Simulation summary

When Pd$_\text{Pt}$ in CoPt$_3$Se$_8$ (space group R-3m) (x_Pd = 16.7%) is calculated with r2SCAN+rVV10, the cell length a is 7.300 Å, the lattice parameter c is 16.57 Å, the average distance from the impurity site to the 6 nearest atoms is 2.505 Å and the relative change in volume per atom is -0.184 %.

When TiSiGe (space group Pm) is calculated with LDA (remark: doubtful: the average over energy may be far from the value at the Fermi level itself, and can even change the other way), the electronic DOS in a window of about ±0.4 eV centered on the Fermi energy is 0.334 states/eV per atom.

When Sc2Ge2Se5 (space group Cm) is calculated with r2SCAN+SOC (remark: doubtful), the electron effective mass is 0.82 m_0.

When the Sc$_4$Zr$_5$ (101) surface (space group I4/mmm) (thickness t = 8.1 Å) is calculated with r2SCAN+D3(BJ)+SOC (remark: doubtful: it includes the strain energy of another functional's geometry), the specific surface energy is 1.8 J/m^2.

When the YScGe$_2$ (010) surface (space group Pmc2$_1$) (thickness t = 16.7 Å) is calculated with HSE06 (remark: doubtful: it includes the strain energy of another functional's geometry), the specific surface energy is 1.5 J/m^2.

When the ScNi$_2$Sb (10-10) surface (space group P6$_3$/mmc) (thickness t = 7.2 Å) is calculated with r2SCAN, the average nearest-neighbor distance is 2.457 Å, the separation of the film's two opposite outermost atomic planes is 5.547 Å and the separation of the closest pair of atoms is 2.331 Å.

We ran r2SCAN+D3(BJ)-ATM on In$_\text{Cd}$ in Rb$_2$CaCdF$_6$ (space group Fm-3m) (1 of 4 replaced) and found that its total spin moment m$_s$ of the cell is 1 μB and its largest local spin magnetic moment μ$_{spin}$ is 0.267 μB.

We ran MACE-MPA-0 (machine-learned potential) on the (101) surface of Mo4Rh5Zn (space group P4/mmm) (5.4 Å film) and found that its specific surface energy is 2.3 J/m^2.